* Ga2AlSb2As (space group P3m1): PET-OMAD-S (machine-learned potential) B0 54 GPa
* ZB InP: AM05 B0 65 GPa [experimental value: bulk modulus = 71 GPa (cubic)]
* Co4Ag3Al7 (space group P3m1): EAM (force field) (remark: doubtful: it relaxed to a cell whose proportions differ from the given one's by over 8%) B0 99 GPa
* MgCoNi2C (space group P4/mmm): DFT-PBEsol B0 202 GPa
* NbAs2 (space group C2/m), started as C2/m: DFT-PBEsol B0 140 GPa
* full-Heusler Co2FeSi: DFT-PBE B0 204 GPa
* cubic ZrO2 (space group Fm-3m): DFT-PBEsol (remark: doubtful) B0 254 GPa [experimental value: ZrO2 (cubic, Fm-3m): bulk modulus = 239 GPa (film, nanostructure, nanocrystalline, 5-10 nm grains, stabilizer-free, derived from indentation, nanoindentation)]
* PbSrF4 (space group R-3m): DFT-PBEsol B0 75 GPa
* LaCu3Sn2 (space group P6/mmm): PET-OMat-S (machine-learned potential) B0 75 GPa
* W3Ag (space group P2/m): EAM (force field) B0 249 GPa
* CdS (space group P6_3mc): Stillinger-Weber (force field) B0 61 GPa [experimental value: CdS (wurtzite, P63mc): bulk modulus = 62.7 GPa]
* RuP2 (space group Pnnm), on the lattice of RuAs2: DFT-PBE B0 78 GPa
* CaF2 (space group Pnnm): DFT-PBEsol B0 68 GPa [experimental value: CaF2 (fluorite, Fm-3m): bulk modulus = 83 GPa]
* AlN (space group F-43m): DFT-PBEsol B0 201 GPa [experimental value: AlN (wurtzite, P63mc): bulk modulus = 210 GPa (300 K)]
* In5GaN6 (space group P31m): GFN1-xTB (tight binding) B0 80 GPa
* InGaS2 (space group P-6m2): MACE-MPA-0+D3(BJ) (machine-learned potential) B0 32 GPa